Computed values

Crystal; Symmetry; System; Method; Atomic volume [Å^3/atom]
trigonal Ta6CN2; P312, #149; +1.6% (10-10) biaxial strain; PET-OMAD-S (machine-learned potential); 13.5